Formula	Space group	Method	Atomic volume [Å³ per atom]
FeCo4Pt	P6/mmm	PBEsol	11.5
GdPtAl4Ge2	R-3m, no. 166	SevenNet-l3i5 (machine-learned potential)	19.9
Hf4AuAsO2	P-6m2, no. 187	r2SCAN	15.6
ordered Si0.5Ge0.5	P4322, no. 95	GFN1-xTB (tight binding)	23.1